Simulation summary

r2SCAN predicts that YPt2Tl (space group P63/mmc) has an energy of formation of -0.83 eV per atom. r2SCAN gives Li3BN2 (space group I41/amd) a density of 1.79 g/cm³, an energy above competing phases of -200 meV/atom and a cohesive energy of 4.37 eV/atom. Experimentally, Li3BN2 (α, tetragonal, P42212) has a density of 1.747 g/cm³ (calculated from X-ray cell).